First-principles data

| formula | symmetry | case | functional | result |
|---|---|---|---|---|
| LiBGeO4 | I-4 | +1.6% biaxial strain in the (001) plane | WC | theoretical bandgap energy 4.58 eV |
| Mg4H5F3 | Imm2 | - | PBE+D3(BJ) | heat of formation -1.57 eV atom⁻¹ |